Simulation summary

compound & system & functional & remark & result \\
\hline
amorphous HfO2 with 6.7 OH per nm² & reaction O-H* + HfCp(OMe)3 → O-Hf(OMe)3* + CpH (HfCp(OMe)3 = (cyclopentadienyl)trimethoxohafnium) at a full inhibitor layer of (dimethylamino)trimethylsilane (bound by SiMe3(NMe2) + H* → SiC3H9* + C2H7N; 2.5 per nm²), 1.19 nm² cell, gas at 10 Pa & transition-state theory on rev-vdW-DF2//r2SCAN+rVV10 & not checked against measurements; one patch of a glass that a learned potential made; with estimated vibrations & log10(net TOF / s⁻¹) at 150 °C, without competing reactions -25.8; log10(net TOF / s⁻¹) at 250 °C, without competing reactions -22.2; log10(net TOF / s⁻¹) at 350 °C, without competing reactions -19.8 \\
hydroxylated SiO2(101) in the α-cristobalite phase with 4.9 single (Q³) silanol sites per nm² & reaction Ru(tmm)(CO)3 → Ru(tmm)(CO)2* + CO (Ru(tmm)(CO)3 = tricarbonyl(trimethylenemethane)ruthenium) at a full inhibitor layer of (dimethylamino)trimethylsilane (bound by SiMe3(NMe2) + H* → SiC3H9* + C2H7N; 2.5 per nm²), less one molecule per cell,, 1.63 nm² supercell, gas pressure 10 Pa & transition-state theory on HSE06-D3(BJ)//r2SCAN+rVV10 & not checked against measurements; with estimated vibrations & log10[k(250 °C)/s⁻¹] for the adsorbed precursor state reacting -4.7 \\